DFT results

## SrF2 (110)/Cu3TaSe4 (110) interface
r²SCAN+rVV10 results
ideal work of separation (W_sep): 0.547 J m-2
shortest film–substrate distance: 1.95 angstrom
interface dipole barrier: -1.01 eV

## CaRh2O4 (Pnma)
DFT-r2SCAN results
ΔE_f: -1.66 eV/atom

## ScN (100)/SrO (100) interface
r²SCAN+rVV10 with HSE06 band edges results
band offset VBM(ScN) − VBM(SrO): 1.64 eV
band offset CBM(ScN) − CBM(SrO): -2.21 eV

## Th8O (Fm-3m)
DFT-r2SCAN results
calculated density: 11.75 g cm⁻³
energy of cohesion: 6.19 eV/atom
density of states at the Fermi level: 0.817 per eV per atom